Crystal & Space group & Case & Theory & Result \\
\hline
C$_{12}$H$_{4}$Br$_{4}$O$_{2}$ & P2$_{1}$/c, #14 & - & r²SCAN+rVV10 & average electron effective mass 11.00 mₑ \\
Ba3Bi2ThO9 & P-3m1 & - & r²SCAN & σ$_{abs}$/V for a small spherical nanoparticle in water at λ = 400–700 nm 6.3 μm²/μm³; σ$_{abs}$/V for a small spherical nanoparticle in water at λ = 700–1350 nm 12 μm²/μm³ \\
Y2SnS & R3m & 119Sn Mössbauer spectrum & r²SCAN & Sn Mössbauer isomer shift with respect to CaSnO$_{3}$ or SnO$_{2}$ 2.17 mm/s; tin quadrupole splitting Δ 2.53 mm/s; tin electric field gradient (V$_{zz}$) -30.5 ×10²¹ V/m²; EFG asymmetry (Sn) 0.00 \\
RbKAuAs & Ama2, #40 & - & r²SCAN+rVV10 & closest Au–As contact distance 2.50 Å; closest K–As contact distance 3.39 Å; closest Rb–As contact distance 3.44 Å \\
LiHoSn & P6$_{3}$mc, #186 & - & r²SCAN & Ho 5d PDOS at E$_{F}$ (states/eV/Ho atom) 0.40; Sn 5s PDOS at E$_{F}$ (states/eV/Sn atom) 0.002; Sn 5p PDOS at E$_{F}$ (states/eV/Sn atom) 0.082 \\
MgIrSn$_{2}$ & Cmcm, #63 & - & r²SCAN & shear modulus 49.2 GPa; Young's modulus (Y) 128 GPa; Poisson's ratio 0.30; volumetric mass density 9.24 g/cm3; bulk modulus of elasticity 107 GPa; universal anisotropy index A^U 0.44 \\
Ba$_{8}$Pd$_{5}$Ag & I$\bar{4}$, #82 & - & r²SCAN & mean Ba Bader volume 30.6 Å3; mean Pd Bader volume 39.7 Å3; mean Ag Bader volume 40.7 Å3 \\
Bi$_{2}$PdO$_{5}$ & Pnma, #62 & - & r²SCAN & hole eff. mass (b direction) 1.6 mₑ; effective mass of holes in the c direction 11 mₑ; hole effective mass along a 11 mₑ \\
MnGa$_{2}$Se$_{3}$S & P1, #1 & - & r²SCAN & mean Mn Bader volume 15.2 Å3; mean Ga Bader volume 14.1 Å3; mean Se Bader volume 32.6 Å3; mean S Bader volume 29.5 Å3 \\
LaMgCu & C2/m, #12 & - & r²SCAN & intraband plasma frequency 3.23 eV; RMS Fermi velocity 3.68 ×10⁵ m/s; ρ$_{0}$ × λ 18.4 ×10⁻¹⁶ Ω m²; min. plasma freq. 2.35 eV; maximum plasma frequency 4.00 eV; resistivity–mean free path product along the best axis 13.0 ×10⁻¹⁶ Ω m² \\
LiBa$_{4}$U$_{3}$O$_{12}$ & Im$\bar{3}$m, #229 & - & r²SCAN+U & formation energy per atom -3.36 eV/atom \\
TmHg3 & P63/mmc & - & r²SCAN & bulk modulus 73 GPa \\